Computed values

Ge_Si at the 90° Shockley partial in silicon [#227] (Burgers vector 1/6⟨112⟩, line along ⟨110⟩, glide plane (111), core structure: glide set, with the double-period reconstruction, one defect per 15.4 Å of line) was studied in HSE06 on r²SCAN geometries (remark: the same calculation in r2SCAN missed its lab check), where its defect–dislocation binding energy at EF = EV + 0.09 eV, positive for attraction equals 0.10 eV and its defect–dislocation binding energy at EF = EV + 0.97 eV, positive for attraction equals 0.10 eV.
Cl-atom loss on electron ionization of gaseous YCl2(NCO) (products: YCl(NCO)⁺ + Cl + 2 e⁻) was studied in CCSD(T)//ωB97X-D3(BJ) (remark: not checked against measurements), where its thermodynamic threshold (T = 0 K) equals 11.82 eV.
Within LAK on r²SCAN geometries, a Zn atom (neighbours O at 1.90, 1.95, 2.02 and 2.41 Å; nearest metal Zn at 2.74 Å; 3.15 Å from the defect) at an O vacancy holding one H (charge 0; as H on metal; the missing O was bonded to 4 Zn; nearest metals Zn at 1.5 Å, Zn at 2.3 Å, Zn at 2.9 Å, Zn at 3.1 Å and Zn at 3.2 Å) in non-crystalline In–Ga–Zn oxide with [In]:[Ga]:[Zn] = 1:1:4 (remark: not checked against measurements; a learned potential made the glass; it may ionize in a larger cell; the isotropic part lacks core polarization; this form is never the stable one in HSE06) is found to have a ⁶⁷Zn Fermi contact coupling constant of 25.2 MHz, a principal value of A(⁶⁷Zn) with the smallest magnitude of 20.7 MHz, an intermediate-magnitude ⁶⁷Zn A-tensor principal component of 25.4 MHz and a zinc-67 principal hyperfine parameter A of largest magnitude of 29.4 MHz.
Sc incorporated on the Hf sublattice (Sc_{Hf}) in monoclinic hafnium oxide (charge -1, atom: O with 2 Hf at 2.02 to 2.10 Å and 1 Sc at 2.06 Å, 2.1 Å from the defect) was studied in r²SCAN, where its QTAIM atomic charge of O in the ground state equals -1.29 e and its defect-induced change in the Bader charge on oxygen equals 0.00 e.
Within r²SCAN, an O atom (bonded to 2 Ga and 1 Zn; 3.84 Å from the defect) at interstitial H (charge +1; as a hydroxyl; nearest metals Ga at 2.5 Å, Zn at 2.7 Å, In at 2.9 Å, Ga at 3.0 Å and In at 3.0 Å) in amorphous InGaZnO4 with a low mass density of 5.24 g cm⁻³ (remark: not checked against measurements; a learned potential made the glass; without the cell's charged background, about 0.2 eV higher per unit of positive charge; with the core hole its sign may differ) is found to have an initial-state O 1s core-level shift (CLS) from the mean O binding energy in the defect-free film of 0.40 eV and a ΔEB(O 1s, initial state) with respect to the same site in the defect-free cell of 0.06 eV.
Tricarbonyl(cycloheptatriene)molybdenum adsorbed on a full inhibitor layer of acetic acid (bound by AcOH + OH* → C2H3O2* + H2O; 5.4 per nm²), less one molecule per cell, on amorphous Al2O3 with 7.2 OH per nm² (1.11 nm² cell, gas at 10 Pa) was studied in transition-state theory on HSE06-D3(BJ)//r²SCAN+rVV10 (remark: not checked against measurements; one patch of a glass that a learned potential made; the reference layer relaxed to a lower form; the slab has a lower form; with estimated vibrations), where its log10 of the fractional coverage of physisorbed or chemisorbed intact molecules in equilibrium with the gas at 250 °C, not counting reactions equals -6.1.
the aqueous reaction H3PO4 + SiF3(OB(OH)2) → SiF3(OP(O)(OH)2) + B(OH)3 (undissociated molecules at 1 mol/L in pure water, no explicit solvent) was studied in ωB97M-V/C-PCM//B3LYP-D4 (remark: checked against only a few measurements), where its change in Gibbs energy on reaction at 25 °C equals 11.2 kJ/mol.
Zr on Si's site next to interstitial H in alpha-quartz SiO2 [P3221] (charge 0, spin 1/2, about C1 symmetry, nucleus: O with 2 Si at 1.61 to 1.62 Å, 3.36 Å from the atom with the most spin) was studied in HSE06 (remark: this charge is never the stable one), where its isotropic ¹⁷O hyperfine constant A_iso equals -16.2 MHz, its ¹⁷O dipolar hyperfine coupling T (A∥ = a_iso + 2T) equals -1.29 MHz, its e²qQ/h for ¹⁷O equals -5.40 MHz, its quadrupole asymmetry parameter equals 0.26, its Voronoi spin population of the atom equals 0.034 electrons and its s-orbital spin population in the atom's PAW sphere equals 0.002 electrons.
S in hcp Ru at the symmetric tilt grain boundary with boundary plane (10-12) and rotation axis [1-210] (solute coverage of one atom per 0.69 nm²) was studied in GGA-PBEsol (remark: only its sign in r2SCAN was checked against measurements), where its free-surface minus interface segregation energy per solute atom (Rice-Wang, negative = embrittling), with the solute at its as-cleaved surface site equals -0.86 eV.
Within ωB97M(2)//PBE0-D3(BJ), the gas-phase reaction BiF3 + H2O → BiF2(OH) + HF (remark: not checked against measurements) is found to have a molar enthalpy of reaction, Δ_rH_m, at 298 K of 26.0 kJ/mol.
Within PBEsol on HSE06 geometries, Si on N's site next to a vacancy of N in β-Si3N4 [P63/m] (charge -1, spin 1/2, on the N site with 3 Si at a mean 1.74 Å and the N site with 3 Si at a mean 1.74 Å, about C1 symmetry, nucleus: N with 3 Si at 1.71 to 1.77 Å, 4.65 Å from the atom with the most spin) (remark: this charge is never the stable one) is found to have a ¹⁴N isotropic hyperfine coupling constant of 9.29 MHz, a ¹⁴N anisotropic hyperfine constant b (A∥ = a + 2b) of 1.99 MHz, an e²Qq/h (¹⁴N) of -1.72 MHz and a Voronoi spin population of the atom of 0.040 electrons.
SiHBr2* → SiBr2* + H* on the Si-terminated TaSi2(10-12) surface was studied in rev-vdW-DF2 (remark: this method missed its lab check), where its Ea from the adsorbed reactant equals 0.17 eV.
Within ωB97X-D3(BJ), the reactant complex of the gas-phase reaction Hf(CH3O)(MeCp)2(CH3) + B(OH)(OSiH3)2 → Hf(OB(OSiH3)2)(CH3O)(MeCp)(CH3) + MeCpH (singlet; second reactant: a molecular model of boron's hydroxyl; surface modeled: silica; MeCpH: 1-methylcyclopentadiene) is found to have a H–C distance (bond formed in the reaction) of 3.58 Å and a Mayer bond order (MBO) of the H–C bond created during the reaction of 0.00.
HfO2:Ce (Pca2₁, Ce on 6.25% of cation sites) ((001) thin film, in-plane biaxial strain -3%, one Hf30Ce2O64 quasirandom supercell, homogeneous ferroelectric switching along the polar/spacer layer-exchange path) was studied in LDA (remark: not checked against measurements), where its energy barrier to polarisation reversal, ΔEb equals 60.7 meV per formula unit, its ΔE between final and initial polarization states, E_final − E_initial, with dopants kept on their original sites equals 0.0 meV per formula unit and its ½ΔP on switching, c-axis component equals 61.4 μC/cm2.
Within RPBE ΔSCF on r²SCAN+rVV10 geometries, a C atom (bonded to 2 H and 2 C; one of 2 alike) of intact adsorbed butanal on Mo(110), with half a layer of O in threefold hollows (2×1) (coverage 0.89 per nm²) (remark: not checked against measurements) is found to have a core-level C 1s binding-energy shift (relative to C bonded to 2 H and 2 C in gaseous butanal, 1.52 and 1.52 Å from its heavy neighbours, after adding the adsorbate-free surface's work function) of -1.48 eV.
The etch reaction GaF3(s) + C2H6(g) → GaF2(C2H5)(g) + HF(g) of bulk GaF3 [R-3c] was studied in ωB97M-V//r²SCAN+rVV10 (remark: only r2SCAN+rVV10 has a lab check's verdict), where its overall reaction energy per removed atom equals 3.29 eV.
A Hf atom (bonded to 6 O at 1.99 to 2.71 Å; 2.2 Å from the defect's centre; 0.7 Å into the amorphous HfO2 from the interface) at an O vacancy (charge +2; 0.3 Å into the amorphous Al2O3 from the interface) in a stack of a-HfO2-coated a-Al2O3 was studied in PBEsol ΔSCF on HSE06 geometries (remark: atoms' shifts narrowly missed their lab check; one small model of the interface; includes a wider rearrangement of the stack; atoms move off their sites; the defect has rebonded away from its first site; the frozen core made Hf's shifts 21% too large in test molecules), where its Hf 4f binding energy shift arising from final-state effects, relative to the average line inside the amorphous HfO2 in the absence of the defect equals 0.14 eV.
the reaction CH2OH* → CH2* + OH* on Si-terminated MnP-type RhSi(011) (axes b < a < c) was studied in RPBE//rev-vdW-DF2 (remark: not checked against measurements), where its reaction energy for separately adsorbed reactants and products equals -1.02 eV.
Within scalar-relativistic CCSD(T), an isolated Kr⁰–I⁰ atom pair (lowest state found, head-on (180° c.m. scattering), c.m. energies) (remark: not checked against measurements) is found to have a minimum interatomic separation R_min in a collision at 1000 eV of 0.694 Å and a minimum interatomic separation R_min in a collision at 3000 eV of 0.4859 Å.
An In atom (with a share of the trapped electrons; neighbours O at 2.08, 2.10 and 2.20 Å; nearest metal Zn at 2.64 Å; 3.13 Å from the defect) at interstitial H (charge -1; as a hydroxyl; nearest metals Ga at 2.4 Å, Ga at 2.5 Å, In at 2.6 Å, Zn at 3.0 Å and In at 3.1 Å) in non-crystalline In–Ga–Zn oxide with [In]:[Ga]:[Zn] = 5:1:3 was studied in HSE06 ΔSCF on r²SCAN geometries (remark: not checked against measurements; a learned potential made the glass; it may ionize in a larger cell; metals trap two of the electrons, and in HSE06 such forms are almost never as stable as charge +1; includes a lasting rearrangement of the glass; without the cell's charged background, about 0.2 eV higher per unit of positive charge), where its In 3d core-level shift (CLS) from the mean In binding energy in the pristine film equals -0.77 eV.
Within GGA-PBEsol, tetragonal (P42/nmc) HfO2 with In on 6.25% of the cation sites and compensating vacancies on 1.56% of the O sites (clamped to the polar phase's (111) plane at -2% biaxial strain, in its own lowest orientation, one quasi-random Hf30In2O63 cell) (remark: not checked against measurements; the tetragonal cell is distorted, and is tetragonal only on average) is found to have an average ion-clamped dielectric constant ε∞ of 4.97.
monoclinic (P21/c) HfO2 with Ge on 25% of the cation sites (stress-free, one quasi-random Hf24Ge8O64 cell) was studied in HSE06 (remark: not checked against measurements; the monoclinic phase is strongly distorted), where its computed VBM–CBM gap (counting any defect levels) equals 5.11 eV.
Within r²SCAN-D4//ωB97X-D3(BJ), gaseous TaEtCl3⁻ (triplet, anion of: trichloro(ethyl)tantalum) (remark: the singlet is spin-contaminated, so the true gap may differ much; a ground state's spin is unsure) is found to have a singlet–triplet electronic energy gap (ES − ET) of 0.12 eV.
the gas-phase reaction SiBr3N(CH3)2 → SiBr3NCH3 + CH3 was studied in ωB97M(2)//PBE0-D3(BJ), where its 298 K enthalpy of reaction equals 371.0 kJ/mol.
Within r²SCAN ΔSCF, an O atom (neighbours Ga at 1.84 Å (which has 4 O), Ga at 1.88 Å (5 O), Ga at 1.95 Å (3 O); 3.14 Å from the defect) at an O vacancy holding one H (charge -1; as H on metal; the missing O was bonded to 3 Ga; nearest metals Ga at 1.6 Å, Ga at 1.6 Å, Ga at 2.1 Å, Ga at 3.3 Å and Ga at 3.4 Å) in Ga2O3 in the amorphous state (remark: not checked against measurements; a learned potential made the glass; metals trap two of the electrons, and in HSE06 such forms are almost never as stable as charge +1; without the cell's charged background, about 0.2 eV higher per unit of positive charge) is found to have an O 1s core-level shift (CLS) from the mean O binding energy in the pristine film of 0.42 eV.
Within r²SCAN+rVV10, one Pd atom on free-standing graphene with a divacancy whose 4 rim atoms each carry one H (where it lands, in a periodic sheet of 74 atoms) is found to have a Φ (atom side) of 3.91 eV.
A W interstitial (W_{i}) in Ti2CN [#141] (ordered phase of the alloy) was studied in RPBE on r²SCAN geometries (remark: not checked against measurements; it pushes an atom of Ti off its site), where its impurity formation energy of W with μ_W = E_bulk(W) equals 9.95 eV.
Within rev-vdW-DF2, IrH(PF3)4(a) → Ir(PF3)4(a) + H(a) on the Ir(111) facet (remark: this method missed its lab check; no saddle, as the path falls straight to the products; further bonds break past the saddle) is found to have a proposed-path barrier height above the adsorbed initial state of 0.11 eV and an apparent activation energy along the proposed path, relative to the reactant in the gas phase of -0.54 eV.
A Zn atom (bonded to 4 O; 3.75 Å from the defect) at an O vacancy holding one H (charge +1; as H on metal; the missing O was bonded to 3 In; nearest metals In at 1.8 Å, In at 2.1 Å, In at 3.5 Å, In at 3.6 Å and In at 3.6 Å) in amorphous In-Zn-O with In:Zn = 2:1 was studied in LAK on r²SCAN geometries (remark: such values missed their lab check; a learned potential made the glass; includes a lasting rearrangement of the glass), where its ⁶⁷Zn quadrupolar coupling constant C_Q equals 18.8 MHz.
Within transition-state theory on rev-vdW-DF2//r²SCAN+rVV10, the reaction HfCpCl3 → Hf(C5H5)Cl2* + Cl* (HfCpCl3 = trichloro(cyclopentadienyl)hafnium) at a full inhibitor layer of aniline (bound by aniline → C6H6N* + ½ H2; 2.0 per nm²) on bare W(110) surface (in-plane cell area 1.48 nm², pressure of the gas 10 Pa) (remark: not checked against measurements; from a constrained structure, not a true saddle; the product can fall back, so it assumes a further step that takes 1 s; with estimated vibrations) is found to have a log10 of the net rate per site in s⁻¹ at 150 °C, ignoring competing reactions of -5.0, a log10 of the net rate per site in s⁻¹ at 250 °C, ignoring competing reactions of -6.9 and a log10 of the net rate per site in s⁻¹ at 350 °C, ignoring competing reactions of -8.2.
The reaction PH2* → PH* + H* (decomposition of an adsorbed fragment; the group's H moves to a surface Si atom that is two bonds from its site) at two neighbouring atoms of a step's edge (Si-PH2 and bare Si) on H-precovered 4H-SiC(000-1) surface with bilayer steps, bare only where the reaction needs open sites (periodic surface cell, 2.62 nm²) was studied in ωB97M-V//r²SCAN+rVV10 with a CCSD(T) cluster correction (remark: r2SCAN+rVV10 missed its lab check on barriers), where its forward reaction barrier, Ea,fwd equals 0.53 eV and its reverse barrier equals 0.92 eV.
interstitial H near the interface of Si3N4 on Si(001) (0.5 Å into the Si from interface 1, bonded to 1 N at charge +1, bonded to 1 Si at charge -1, Fermi level at the VBM of Si, against H2 molecules) was studied in r²SCAN (remark: one site in one model; its depth differs with its charge; not checked against measurements), where its E_form(q = +1) equals -0.05 eV and its E_form(q = -1) equals 1.10 eV.